## COH adsorbed on Mo/Si-terminated tetragonal MoSi2(110)
optB88-vdW//rev-vdW-DF2 results
remark: the same calculation in rev-vdW-DF2 missed its lab check
formation energy (against CH4(g), H2O(g) and H2(g)): 1.27 eV

## MoSi2(110)/wz-AlN(0001)/MoSi2(110) stack in short circuit, 8 cation planes thick, tetragonal MoSi2 strained to fit the film, abrupt single-domain model
PBEsol with a finer k-mesh on r2SCAN+rVV10 geometries results
remark: the same calculation in r2SCAN+rVV10 missed its lab check; an electrode reconstructed; includes any change in the interface's bonding
change in the electron barrier on polarization switching (pointing away from the electrode minus toward it): 0.05 eV

## an isolated pair of neutral Be and Lu atoms, lowest electronic state found, relative to the separate atoms
scalar-relativistic Hartree-Fock results
remark: not checked against measurements
interaction energy (1.6 Å apart): 5.388 eV
interaction energy (1.8 Å apart): 2.884 eV
interaction energy (2 Å apart): 1.259 eV
interaction energy (2.2 Å apart): 0.429 eV
interaction energy (2.4 Å apart): -0.058 eV

## gas-phase reaction SbCl3(OH2) → SbCl3 + H2O
a collision-limit estimate on PBE0-D3(BJ) results
remark: not checked against measurements; a ligand is only loosely held; at the collision or kT/h limit
log10 of an upper bound on the high-pressure rate constant in s⁻¹ (200 °C): 13.0

## bare monoclinic HfO2(-111) substrate, ordered monolayer of the amine C4H11N (R-NH2 → RNH2*, R = butyl)
r2SCAN+rVV10 on rev-vdW-DF2 geometries results
remark: not checked against measurements; a small difference, which magnifies errors
reaction energy per added molecule (on going from 2.29 to 4.58 per nm², negative if favourable): -1.1 eV

## a-InGaZnO4, O atom (bonded to 1 In and 3 Zn; 3.00 Å from the defect) at interstitial H (charge -1; as a hydroxyl; nearest metals Ga at 2.7 Å, In at 2.8 Å, In at 2.8 Å, Zn at 2.9 Å and In at 2.9 Å)
LAK on r2SCAN geometries results
remark: such values missed their lab check; a learned potential made the glass; it may ionize in a larger cell; metals trap two of the electrons, and in HSE06 such forms are almost never as stable as charge +1
quadrupole coupling C_Q of ¹⁷O: 1.23 MHz

## gaseous NbI4⁺, singlet, cation of: niobium tetraiodide
ωB97X-D3(BJ) results
Nb-I distance (center to ligand): 2.514 Å
smallest I-Nb-I angle: 109 degrees
largest I-Nb-I angle: 110 degrees

## tetragonal (P42/nmc) HfO2 with Y on 6.25% of the cation sites and compensating vacancies on 1.56% of the O sites, clamped to the polar phase's (001) plane at -3% biaxial strain, in its own lowest orientation, one quasi-random Hf30Y2O63 cell
r2SCAN+rVV10 results
remark: this method missed its lab check
mean static permittivity (at fixed strain): 39.0
static permittivity normal to the film (at fixed strain, with its fourfold axis along the film's normal): 18.7
lowest principal static permittivity (at fixed strain): 18.7
middle principal static permittivity (at fixed strain): 47.5
highest principal static permittivity (at fixed strain): 50.8

## neutral Kr atom interacting with a neutral Re atom in vacuum, lowest state identified, atoms colliding head-on, vs. initial relative kinetic energy
scalar-relativistic LDA results
remark: not checked against measurements
distance of closest approach (at 300 eV): 0.932 Å
distance of closest approach (at 1000 eV): 0.688 Å
distance of closest approach (at 3000 eV): 0.508 Å

## amorphous TiO2 with 4.1×10¹⁴ OH/cm², HfCl4 adsorbed, cell footprint 1.46 nm²
r2SCAN+rVV10 results
remark: one patch of a glass that a learned potential made
change in the cell's dipole moment on adsorption (positive if its positive end points outward): -0.67 e Å
zero-point correction to the adsorption energy: 0.06 eV
harmonic entropy of adsorption (250 °C, 1 bar): -187 J/(mol K)

## clean (110) surface of tungsten, reaction [S]* + SiH(NMe2)3 → NMe2* + [S]SiH(NMe2)2* (SiH(NMe2)3 = tris(dimethylamino)silane) at a full inhibitor layer of butanethiol (bound by BuSH → C4H9* + S* + ½ H2; 2.7 per nm²), 1.48 nm² surface unit cell, gas-phase pressure of 10 Pa
transition-state theory on rev-vdW-DF2//r2SCAN+rVV10 results
remark: not checked against measurements; an unconfirmed saddle; the product can fall back, so it assumes a further step that takes 1 s; the separated products may be too high; with estimated vibrations
log10 of the net rate per site in s⁻¹, ignoring competing reactions (150 °C): -31.0
log10 of the net rate per site in s⁻¹, ignoring competing reactions (250 °C): -27.3
log10 of the net rate per site in s⁻¹, ignoring competing reactions (350 °C): -25.6

## Ta2O5 (amorphous), reaction Ta-O + H2O → Ta-OH + H-O of one molecule with one Ta-O bond, one bond chosen for product stability, 1.92 Å long, coordination 6 O at the attacked Ta and 2 Ta at the leaving O, angle at that O 143°
r2SCAN on r2SCAN+rVV10 geometries results
remark: not checked against measurements; a learned potential made the glass; other bonds change too; the search is unsure in glasses with a metal
energy of the molecule beside the bond before it reacts (relative to the free gas and the empty glass): -0.69 eV